Within HSE, Se3Sn2 (R-3m, no. 166) is found to have a theoretical band gap of 0.00 eV.